## Nb$_6$O$_{29}$Sr$_{14}$ (space group P1), strontium vacancy defect (Vac$_\text{Sr}$), 1a (0.62, 0.88, 0.24)
r2SCAN with HSE06 band edges results
remark: The perfect crystal gains by a distortion that a defect or a carrier set off in another calculation, so it is probably unstable at 0 K, and these numbers are for the undistorted form
transition level above valence band (+2/+1): 0.25 eV
transition level below conduction band (+2/+1): 4.56 eV
transition level above valence band (+1/0): 0.54 eV
transition level below conduction band (+1/0): 4.28 eV
transition level above valence band (-1/-2): 1.38 eV
transition level below conduction band (-1/-2): 3.43 eV